Computed values

compound & space group & system & theory & remark & result \\
\hline
triclinic Y$_{6}$Ge$_{2}$Se$_{3}$S & P$\bar{1}$, #2 & neutral vacancy on the Y sublattice (next to 2 Ge, 1 S and 3 Se), 36-atom cell, from the pure elements & vdW-DF-C09 & doubtful: it includes the strain energy of another functional's geometry & formation energy E$_{f}$ 3.50 eV \\
SrCaSn2O6 & Pmn21 & Na substituting for Ca, 1 in 4 & DD-PBE0 & - & theoretical energy separation between the highest filled and lowest empty states 0.000 eV \\
trigonal CsInBiH(11$\bar{2}$0) surface & P3m1, #156 & 9.5 Å film & WC & doubtful: it includes the strain energy of another functional's geometry & surface energy γ 0.34 J m⁻² \\
Ca2CdAs2 & Cmc21 & (110) surface, 12.4 Å film & GGA-PBEsol & - & CBM depth below vacuum 2.54 eV \\
tetragonal LaFeCN(100) surface & P4/nmm, #129 & 7.2 Å film & MS1 & - & work function 2.67 eV \\
tetragonal PdCr$_{2}$Te$_{4}$ & I4$_{1}$/amd, #141 & substitutional Ni on the Cr site, 1 in 8 & GGA-PBEsol & - & lattice constant a 7.808 Å; length of lattice vector c 11.04 Å; ⟨d$_{NN}$⟩ (dopant site, 6-fold coordination) 2.594 Å; ΔV$_{atom}$/V$_{atom}$ -1.197 % \\
monoclinic MnAu$_{2}$Ag$_{6}$(001) surface & C2/m, #12 & 6.0 Å film & GGA-PBEsol & doubtful & density of states within about 0.2 eV of the Fermi energy 0.436 states/eV per atom; spin polarization around the Fermi energy -27.18 % \\
monoclinic CaMgHg$_{2}$Zn$_{3}$S$_{7}$ & Cm, #8 & - & optB88-vdW & doubtful: it includes the strain energy of another functional's geometry & formation enthalpy -1.07 eV per atom \\
zeta-Cu$_{10}$Sn$_{3}$ & P6$_{3}$/m, #176 & - & HSE & - & density of states within about 0.4 eV of the Fermi energy 0.177 states/eV per atom \\
tetragonal VCu$_{2}$ & I4/mmm, #139 & - & r²SCAN & - & formation enthalpy 0.09 eV per atom \\
ScCrO4 & I41/amd & (110) surface, 4.8 Å film & GGA-PBEsol & - & surface energy γ 0.72 J m⁻² \\
hexagonal Hf$_{5}$Ga$_{3}$ & P6$_{3}$/mcm, #193 & neutral vacancy on the Hf sublattice (8-fold site), 32-atom cell, Ga-rich & PET-OMat-S (machine-learned potential) & - & formation energy E$_{f}$ 1.74 eV \\